DFT results

PBE+D3(BJ) run on ordered MgBr0.5Cl1.5 (No. 8) finished: bulk elastic modulus = 21 GPa
WC run on Te (Pm-3m) finished: bulk elastic modulus = 59 GPa [lab value: Te (P3121): bulk modulus 23 GPa (298 K, isothermal)]
PBEsol run on ordered In0.75Ga0.25As0.5Sb0.5 (No. 25) finished: bulk elastic modulus = 50 GPa
PBE+D3(BJ) run on InSbSeTe2 (No. 160) finished: bulk elastic modulus = 37 GPa
MACE-MPA-0 (machine-learned potential) run on BiSbTe3 (No. 71) (remark: doubtful: it relaxed to a cell whose proportions differ from the given one's by over 8%) finished: bulk elastic modulus = 37 GPa
PET-MAD-S 1.6+D3(BJ) (machine-learned potential) run on ordered InP0.4As0.6 (No. 160) finished: bulk elastic modulus = 61 GPa
rSCAN run on diamond (C) finished: bulk elastic modulus = 455 GPa [lab value: bulk modulus 443 GPa (diamond, polycrystal, CVD diamond)]
PET-MAD-S 1.6+D3(BJ) (machine-learned potential) run on Cs3Rb2Ca2As3 (Imm2) finished: bulk elastic modulus = 21 GPa
GFN1-xTB (tight binding) run on cubic BAs (F-43m) finished: bulk elastic modulus = 158 GPa [lab value: bulk modulus 148 GPa (cubic)]
PBE run on AlGaYN3 (No. 8) finished: bulk elastic modulus = 155 GPa
SevenNet-0 (machine-learned potential) run on In6SbAs2P3 (No. 157) finished: bulk elastic modulus = 45 GPa
PBEsol run on Mg2CaLi (No. 123) finished: bulk elastic modulus = 27 GPa
SevenNet-0 (machine-learned potential) run on PdNiGeSi (P21/m) finished: bulk elastic modulus = 138 GPa
LDA run on ZrHfC (No. 31) finished: bulk elastic modulus = 182 GPa
SevenNet-l3i5 (machine-learned potential) run on B4P3N (P63mc) finished: bulk elastic modulus = 175 GPa
PBEsol run on CsSrCl3 (Cmcm) finished: bulk elastic modulus = 19 GPa
PBE run on Zr2CN (No. 123) finished: bulk elastic modulus = 238 GPa
MACE-MPA-0 (machine-learned potential) run on CuAgO (Cmme) finished: bulk elastic modulus = 70 GPa
PET-OMat-S+D3(BJ) (machine-learned potential) run on HfZr3Se8 (P-3m1) finished: bulk elastic modulus = 41 GPa
SevenNet-0 (machine-learned potential) run on Cs4Sn3PbF12 (Im-3m) finished: bulk elastic modulus = 43 GPa
PET-OMat-S (machine-learned potential) run on Co2Ag2SiGe3 (Pm) finished: bulk elastic modulus = 97 GPa
PET-MAD-S 1.6 (machine-learned potential) run on ordered SnSi1.5Ge1.5C (No. 160) finished: bulk elastic modulus = 86 GPa
PBEsol run on TlMg2Ba (No. 225) finished: bulk elastic modulus = 27 GPa
SevenNet-0 (machine-learned potential) run on TiMoGe2Si2 (F222) finished: bulk elastic modulus = 159 GPa
PET-OMat-S (machine-learned potential) run on ordered In0.6Ga0.4P0.8As0.2 (No. 160) finished: bulk elastic modulus = 61 GPa
MACE-MPA-0 (machine-learned potential) run on ordered Hf0.5Ti0.5S2 (No. 7) finished: bulk elastic modulus = 67 GPa
MACE-MPA-0 (machine-learned potential) run on PdTi4Zr3Si8 (No. 6) finished: bulk elastic modulus = 134 GPa
PET-MAD-S 1.6 (machine-learned potential) run on ordered Cs0.5Rb0.5NaBeF4 (No. 143) finished: bulk elastic modulus = 30 GPa
PET-OMAD-S (machine-learned potential) run on Nb8C5N (No. 65) finished: bulk elastic modulus = 246 GPa
MACE-MPA-0 (machine-learned potential) run on AlInO3 (No. 167) finished: bulk elastic modulus = 176 GPa
MACE-MPA-0 (machine-learned potential) run on PdPtSi2 (No. 26) finished: bulk elastic modulus = 166 GPa
PBE run on SnTiSi8C10 (No. 160) finished: bulk elastic modulus = 193 GPa